Calculated properties

Within DFT-r2SCAN, an Al<sub>Hg</sub> center in CuHgF<sub>5</sub> (P-1) (1/4 substitution) is found to have a net spin magnetic moment per cell of 1 Bohr magnetons and a largest on-site spin moment of 1.115 Bohr magnetons.

Ba<sub>2</sub>Al (C2/m) was studied in DFT-PBEsol, where its average DOS within approximately ±0.2 eV of the Fermi level equals 1.488 states/eV per atom.

Within DFT (LDA), MgIn2 (I4/mmm) is found to have an average DOS within approximately ±0.4 eV of the Fermi level of 0.424 states/eV per atom.

Within DFT-r2SCAN, a neutral Cs<sub>i</sub> center in Cs<sub>2</sub>NaVI<sub>6</sub> (P-3m1) (periodic cell with 30 atoms) (remark: doubtful: the cells may be in different spin or electronic states, so their differences needn't come from the stated change) is found to have an average DOS within approximately ±0.4 eV of the Fermi level of 0.178 states/eV per atom.

A neutral Sn<sub>Fe</sub> center (next to 12 Fe and 2 Sn) in Fe<sub>5</sub>Sn (P-3m1) (Sn-rich limit, 36-atom supercell) was studied in DFT-HSE06 (remark: doubtful: it includes the strain energy of another functional's geometry), where its formation enthalpy equals 2.2 eV.

Within DFT-HSE06, a neutral Va<sub>Zn</sub> center (site 1 of 3) in MgCdZn<sub>6</sub>S<sub>8</sub> (P-42m) (periodic cell with 32 atoms) is found to have a calculated widest gap in the density of states around E<sub>F</sub> of 2.313 eV, a calculated E<sub>LUMO</sub> − E<sub>HOMO</sub> of 0.196 eV, a net spin magnetic moment per cell of 1.99 Bohr magnetons and a largest on-site spin moment of 0.295 Bohr magnetons.

The (0 0 1) surface plane of GaAl<sub>2</sub>PAs<sub>2</sub> (Immm) (5.7 Å thick film) was studied in DFT (LDA), where its average DOS within approximately ±0.2 eV of the Fermi level equals 0.543 states/eV per atom.

Mo<sub>3</sub>WCo<sub>2</sub>Ni<sub>8</sub>Cu<sub>2</sub> (I4/mmm) was studied in DFT-PBEsol, where its atomic volume equals 12 Å³ per atom.

A neutral Cu<sub>i</sub> center in Hf<sub>2</sub>Ti<sub>2</sub>S<sub>5</sub>Se<sub>3</sub> (Pm) (24-site supercell, all Δμ = 0 relative to the elemental phases) was studied in rVV10, where its formation enthalpy equals 0.2 eV.

CuGeF<sub>6</sub> (P-1) was studied in DFT-HSE06 (remark: doubtful), where its calculated widest gap in the density of states around E<sub>F</sub> equals 4.591 eV.

Within DFT-HSE06, the (1 0 0) surface plane of RbLiBr<sub>2</sub> (Immm) (10.7 Å thick film) is found to have an average nearest-neighbor distance of 2.686 Å, a geometric slab thickness excluding atomic radii of 8.630 Å and a minimum distance between any two atoms of 2.393 Å.

Within vdW-DF, Hf<sub>3</sub>Ti<sub>5</sub>Co<sub>4</sub>Au<sub>4</sub> (Cm) (remark: doubtful: it includes the strain energy of another functional's geometry) is found to have an E<sub>form</sub> of -0.3 eV per atom.